{"formula": "loss of one I atom from adsorbed AlClI₃ to the Al/Rh-terminated RhAl(110) surface, leaving AlClI₂* and I*", "xc": "harmonic transition-state theory on rev-vdW-DF2", "remark": "this method missed its lab check on barriers; the saddle is mainly another motion than the bond's breaking; further bonds break past the saddle", "200 °C forward rate constant, log10(k/s⁻¹)": 11.2, "300 °C forward rate constant, log10(k/s⁻¹)": 11.4, "400 °C forward rate constant, log10(k/s⁻¹)": 11.6}
{"formula": "AlH₂* -> AlH* + H* on γ-TiAl(110) with Al termination", "xc": "harmonic transition-state theory on r2SCAN+rVV10//rev-vdW-DF2", "remark": "the same calculation in rev-vdW-DF2 missed its lab check on barriers; no saddle was found on the path; the slab's lower magnetic state isn't used", "200 °C forward rate constant, log10(k/s⁻¹)": 13.0, "300 °C forward rate constant, log10(k/s⁻¹)": 13.1, "400 °C forward rate constant, log10(k/s⁻¹)": 13.1, "log10 of the reverse reaction rate per site in s⁻¹ at unit coverages and 300 °C": 7.5}
{"formula": "the reaction NH2* → NH* + H* on Si-terminated tetragonal MoSi2(112) precovered with 9.7 N per nm²", "case": "1.24 nm² cell", "xc": "harmonic transition-state theory on r2SCAN+rVV10//rev-vdW-DF2", "remark": "the same calculation in rev-vdW-DF2 missed its lab check on clean surfaces' barriers; the surface itself rearranges; the layer has a lower arrangement that the search missed; the barrier may be too high, as the path starts above the reactants' lowest state; may include a further rebuilding of the surface; the barrier may be too low, as DFT didn't follow the whole path", "200 °C forward rate constant, log10(k/s⁻¹)": -7.6, "300 °C forward rate constant, log10(k/s⁻¹)": -4.2, "400 °C forward rate constant, log10(k/s⁻¹)": -1.7}
{"formula": "the reaction CH3CH(CH2)NC(CH2)N* → CH3C(CH2)NC(CH2)N* + H* on Ni/Si-terminated NiSi(111)", "xc": "harmonic transition-state theory on RPBE//rev-vdW-DF2", "remark": "a much lower path may exist", "200 °C forward rate constant, log10(k/s⁻¹)": 2.2, "300 °C forward rate constant, log10(k/s⁻¹)": 4.2, "400 °C forward rate constant, log10(k/s⁻¹)": 5.6, "log10 of the reverse reaction rate per site in s⁻¹ at unit coverages and 300 °C": 5.3}
{"formula": "reaction Sc(acac)2* → Sc(acac)* + acac* on Al/Sc-terminated Al3Sc(111)", "case": "acac: acetylacetonate", "xc": "harmonic transition-state theory on r2SCAN+rVV10//rev-vdW-DF2", "remark": "the same calculation in rev-vdW-DF2 missed its lab check on barriers; an earlier saddle may be higher", "200 °C forward rate constant, log10(k/s⁻¹)": 4.8, "300 °C forward rate constant, log10(k/s⁻¹)": 6.4, "400 °C forward rate constant, log10(k/s⁻¹)": 7.5, "log10 of the reverse reaction rate per site in s⁻¹ at unit coverages and 300 °C": 11.1}
{"formula": "the reaction Mo(NH2)Cl3* → MoCl3* + NH2* on Mo/N-terminated β-Mo2N(001)", "xc": "harmonic transition-state theory on optB88-vdW//rev-vdW-DF2", "remark": "the same calculation in rev-vdW-DF2 missed its lab check on barriers", "200 °C forward rate constant, log10(k/s⁻¹)": 2.1, "300 °C forward rate constant, log10(k/s⁻¹)": 4.0, "400 °C forward rate constant, log10(k/s⁻¹)": 5.4, "log10 of the reverse reaction rate per site in s⁻¹ at unit coverages and 300 °C": 8.8}
{"formula": "reaction Ru(acac)2(CO)2* → Ru(acac)(CO)2* + acac* on Ru(0001) precovered with 5.7 NH per nm²", "case": "1.59 nm² cell, acac: acetylacetonate", "xc": "harmonic transition-state theory on RPBE//rev-vdW-DF2", "remark": "DFT didn't follow the whole path; may be too fast, as any rise to the separated fragments isn't counted; the reactant is unbound in this method, so this means little", "200 °C forward rate constant, log10(k/s⁻¹)": 8.1, "300 °C forward rate constant, log10(k/s⁻¹)": 9.2, "400 °C forward rate constant, log10(k/s⁻¹)": 9.9}
{"formula": "elementary step SiH₂OCH(CH₃)₂* → CH₃CH(CH₃)O* + SiH₂* over the Si termination of C49-TiSi₂(021) indexed with a < c < b", "xc": "harmonic transition-state theory on rev-vdW-DF2", "remark": "this method missed its lab check on barriers", "200 °C forward rate constant, log10(k/s⁻¹)": 9.9, "300 °C forward rate constant, log10(k/s⁻¹)": 10.4, "400 °C forward rate constant, log10(k/s⁻¹)": 10.7, "log10 of the reverse reaction rate per site in s⁻¹ at unit coverages and 300 °C": 6.9}